Computed values

mBJ gives AgMg2InTe4 [I-42m] a theoretical excess of the least direct gap over the band gap in mBJ of 0.00 eV.